Computed values

[r²SCAN] BiAgRb2Cl6(100) slab (I4/m), 11.0 Å thin film: E_surf = 0.22 J m-2